compound  space group  case  functional  result
Al$_7$P$_3$Sb$_4$  #44  -  PET-OMat-S (machine-learned potential)  atomic volume 25.8 Å³/atom
H$_2$CoO$_2$  #164  -  r2SCAN+rVV10  atomic volume 7.6 Å³/atom
GeSiP$_2$  #8  ε$_{biax}$ = +4.5% in the (010) plane, all other strains zero  PET-OMat-S (machine-learned potential)  strain energy 36.91 meV atom⁻¹; mean biaxial stress (tension positive) 6.792 GPa
ZrSSe  #156  -  LDA  C$_{33}$ 48.52 GPa; C$_{44}$ 13.47 GPa; VRH Poisson's ratio 0.218